Simulation summary

We ran PET-MAD-S 1.6 (machine-learned potential) on B-site P (PB) in AlB2-type B2Mg in P6/mmm (site fraction 1/48) and found that its ΔE_sub is -0.62 eV.
When HfMoNb2 in P4/mmm is calculated with DFT (LDA), the average DOS within approximately ±0.2 eV of the Fermi level is 1.227 states/eV per atom and the average band velocity magnitude at EF is 4.147 10⁵ m/s.
We ran DFT-r2SCAN on a CoNi3Pt2(11-20) slab in P3m1 (6.6 Å slab) and found that its vacuum work function is 4.67 eV.
We ran DFT-PBEsol on a MgNa2Se4Sn(100) slab in I-4 (17.2 Å slab) (remark: doubtful: the cells may differ in a second way, such as a distortion that only some of them made, so their differences needn't come from the stated change) and found that its specific surface energy is 0.31 J/m^2.
We ran r²SCAN+SOC on a neutral Nb interstitial (Nb_i) in Ba3KNb4O12 in P4/mmm (40-atom supercell) and found that its average DOS within approximately ±0.4 eV of the Fermi level is 0.284 states/eV per atom.
When AlAs2Cd2GaS2 in Pm is calculated with DFT-PBEsol, the E_mix (ref. CdGaAsS and CdAlAsS, both R3m) is 0.954 meV per atom.
We ran DFT-PBEsol on a (010) film of Au3In5Sn (about 14 Å thick ({110} on the underlying cubic axes)) and found that its average DOS within approximately ±0.2 eV of the Fermi level is 0.393 states/eV per atom.
When an Au3Bi2Sn2(110) slab in C2/m (4.0 Å slab) is calculated with DFT-HSE06 (remark: doubtful: it includes the strain energy of another functional's geometry), the specific surface energy is 0.40 J/m^2.
When a neutral O vacancy (VO) (site 1 of 2) in AuOScSe in P21 (32-atom supercell) is calculated with DD-RSH-CAM, the calculated occupied-unoccupied gap is 1.374 eV.
We ran HISS on Rb2KAu3Bi2 in R-3m and found that its calculated widest band gap in the vicinity of the Fermi level is 1.496 eV and its calculated occupied-unoccupied gap is 1.496 eV.
When two-layer pseudowollastonite (CaO3Si) is calculated with r²SCAN+rVV10 (remark: doubtful: it includes the strain energy of another functional's geometry), the E_f is -3.30 eV atom⁻¹. When it is measured, the formation enthalpy is -1629.5 kJ/mol (pseudowollastonite, 298 K).
When an Ag3Cu(11-20) slab in P-6m2 (5.6 Å slab) is calculated with DFT-HSE06 (remark: doubtful: it includes the strain energy of another functional's geometry), the specific surface energy is 0.96 J/m^2.
We ran DFT-PBEsol on a CuGaPt4(100) slab in C2/m (11.0 Å slab) and found that its average DOS within approximately ±0.2 eV of the Fermi level is 0.734 states/eV per atom.
We ran DFT (LDA) on Ga-site Sn (SnGa) (6-fold site) in Ga2GeO5 in Pnnm (site fraction 1/8) and found that its calculated widest band gap in the vicinity of the Fermi level is 2.014 eV and its calculated occupied-unoccupied gap is 0.000 eV.
We ran DFT-r2SCAN on GaPt2Sc3 in Immm and found that its calculated energy gap is 0.00 eV.
We ran DFT-PBEsol on Ta substituting for Sr in SrGeO3 in Pm-3m (1 in 8) and found that its ΔE_sub is 3.34 eV.
When Ir-site Ga (GaIr) in A15 IrNb3 (site fraction 1/8) is calculated with PET-MAD-S 1.6 (machine-learned potential), the ΔE_sub is 0.85 eV.
We ran vdW-DF2 on a RhSc3(010) slab in Pnma (4.2 Å slab) and found that its average DOS within approximately ±0.2 eV of the Fermi level is 0.951 states/eV per atom.
We ran HSEsol on a C4MoTi3(11-20) slab in R-3m (7.6 Å slab) and found that its calculated energy gap is 0.00 eV.
When a neutral Ag-on-In antisite in AgInBi in F-43m (24-atom cell) is calculated with DFT-r2SCAN, the mean radial shift ⟨Δr⟩ of the defect's first neighbours (negative if inward) is 0.012 Å and the maximum host-atom displacement is 0.081 Å.
We ran r²SCAN+rVV10 on a neutral Li vacancy (VLi) in elpasolite-type F6FeK2Li (40-atom supercell) and found that its net spin magnetisation per cell is 19 μ_B and its largest atomic spin magnetic moment is 4.160 μ_B.
We ran mBEEF on Si-site Pb (PbSi) in beta-SiZr in Cmcm (site fraction 1/12) and found that its average DOS within approximately ±0.4 eV of the Fermi level is 0.347 states/eV per atom.
When Al4HgSb4Te in Cm is calculated with DFT-r2SCAN, the cell parameter a is 7.628 Å, the lattice parameter b is 4.419 Å, the unit cell dimension c is 18.30 Å, the theoretical density is 5.016 g/cc, the mean NN distance is 2.674 Å and the average distance from Al to its 4 nearest neighbors is 2.683 Å.
We ran N12 on a neutral Bi vacancy (VBi) in Bi2GaZr6 in P-62m (27-atom supercell) and found that its average DOS within approximately ±0.4 eV of the Fermi level is 0.744 states/eV per atom.
We ran PET-OMat-S (machine-learned potential) on Al-site Zn (ZnAl) (site 1 of 3) in Al3AuNi4 in P4/mmm (site fraction 1/12) and found that its ΔE_sub is 0.81 eV.
We ran DFT-HSE06 on a neutral Pt vacancy (VPt) in Ga3PtZr2 in P63/mmc (36-atom supercell, referenced to the pure elements) (remark: doubtful: it includes the strain energy of another functional's geometry) and found that its ΔEf is 3.33 eV.
We ran PBEsol+DMFT on AsCrMoP3 in Cm and found that its calculated energy gap is 0.00 eV.
We ran DFT-PBEsol on a Pb3SeSn3Te5(110) slab in P2/m (7.7 Å slab) and found that its specific surface energy is 0.37 J/m^2.
When a neutral Mn vacancy (VMn) in MnMoNbTa in F-43m (32-atom supercell, referenced to the pure elements) is calculated with DFT-HSE06 (remark: doubtful: it includes the strain energy of another functional's geometry), the ΔEf is 1.25 eV.
When CdHgMg2Se4 in P1 is calculated with HSE12, the calculated widest band gap in the vicinity of the Fermi level is 2.256 eV and the calculated occupied-unoccupied gap is 2.256 eV.
We ran DFT (LDA) on ZrGe3 in Cmcm (remark: doubtful: it includes the strain energy of another functional's geometry) and found that its E_f is -0.43 eV atom⁻¹.
We ran DFT-r2SCAN on Lu substituting for Sc (4-fold site) in Sc5Si2Sb in Fmmm (1 in 20) and found that its average DOS within approximately ±0.4 eV of the Fermi level is 1.074 states/eV per atom.